Simulation summary

[r²SCAN+U] Tl6PuBr8 in P-31m, #162: per-atom electron population of the occupied Tl(6s) states = 1.9, Tl 6s-band center vs. VBM (occupied states) = -6.52 eV, per-atom electron population of the occupied Tl(6p) states = 0.8, per-atom electron population of the occupied Pu(6d) states = 1.5, per-atom electron population of the occupied Pu(5f) states = 5.9, Pu 5f-band center vs. VBM (occupied states) = -0.40 eV
[r²SCAN] Ca3AgGa3 in C2/m, #12: per-atom electron population of the occupied Ag(4d) states = 9.8, DOS-weighted average of E − E_F over occupied Ag 4d states = -5.12 eV, per-atom electron population of the occupied Ga(4s) states = 1.4, DOS-weighted average of E − E_F over occupied Ga 4s states = -6.07 eV, per-atom electron population of the occupied Ga(4p) states = 2.9, DOS-weighted average of E − E_F over occupied Ga 4p states = -1.75 eV